Simulation summary

| Formula | Symmetry | Case | Functional | Displacement of Co from the lattice site [Å] |
|---|---|---|---|---|
| rhombohedral indium gallium zinc oxide (ZnInGaO4) | R3m, no. 160 | Co at the Zn position (Co_Zn), chemically ordered model, uncharged defect, 3 unpaired e⁻ | r2SCAN | 0.06 |